First-principles data

formula & symmetry & case & theory & net moment [μB/atom] \\
\hline
Se3 Te1 V2 & - & nanosheet, -2.4% biaxial strain in its plane & r²SCAN & 0.33 \\
H2CuSiO4 & Pm & - & r2SCAN+D3(BJ) & 0.12 \\